DFT results

| Formula | Space group | System | Theory | Result |
|---|---|---|---|---|
| ZrRu2Sn | Fm-3m | - | GGA-PBEsol | energy of formation -0.6 eV/atom |
| SrMoO4 | C2/c, monoclinic | at the lattice parameters of HgMoO4 | HSE | calculated band gap 4.4 eV |
| FePtSi | P63/mmc, hexagonal | at the lattice parameters of FeNiSi | PBEsol+SOC | net moment 0.1 μB/atom |
| K2PdF6 | Fm-3m, cubic | - | SCAN+rVV10 | mean electron mass 1.80 m_e |
| Pd4In3 | R-3, rhombohedral | - | PET-OMAD-S (machine-learned potential) | bulk modulus 127 GPa |
| TiNb2TaSi4 | Pmm2, orthorhombic | - | PET-OMAD-S (machine-learned potential) | shear modulus (Hill average) 70.41 GPa; Young's modulus (Hill average) 184.6 GPa; Poisson's ratio (Hill average) 0.311; longitudinal speed of sound in a polycrystal 6.007 km/s; transverse speed of sound in a polycrystal 3.147 km/s; elastic Debye temperature 421.4 K |
| AsSe2 | C2/m, monoclinic | at 2 gigapascals | rev-vdW-DF2 | volume 24 Å³/atom |
| vacancy-ordered double perovskite Cs2TeCl6 | Fm-3m, cubic | - | CHGNet 0.3.0 (machine-learned potential) | bulk modulus 7 GPa |